Computed values

Sn4C9Si3 in P3m1 by rVV10 -> cell length a 2.991 Å, cell parameter along the c axis 27.55 Å, ρ 5.190 g/cm3, average nearest-neighbor distance 1.882 Å, min. Si–1NN distance 1.841 Å, maximum first-shell bond length around silicon 1.961 Å